Calculations on the (110) surface of MgRuSn4 (I4/mcm) with r2SCAN+rVV10 yield an E_vac − EF of 4.40 eV.